First-principles data

NbFe2 (space group Fd-3m)
functional: BEEF-vdW
density of states N(E) averaged over approximately EF ± 0.4 eV: 1.367 states/eV per atom
spin polarisation of the electronic states near the Fermi level: -4.34 %
maximum local spin moment: 1.657 μ_B

Ir2Rh9Pt (space group P4/mmm), neutral H interstitial, 48-atom cell, from the pure elements
functional: DFT-PBEsol
E_form: 0.10 eV